Ti$_6$Sb$_2$N (P$\bar{3}$m1, trigonal) | r2SCAN | magnitude of e²qQ/h at the Sb site: 7.99 MHz | highest NQR transition frequency for Sb: 2.40 MHz | V$_{zz}$ at the N nucleus: -0.80 ×10²¹ V/m² | EFG asymmetry parameter η at the N site: 0.00 | magnitude of e²qQ/h at the N site: 0.393 MHz | highest NQR transition frequency for N: 0.295 MHz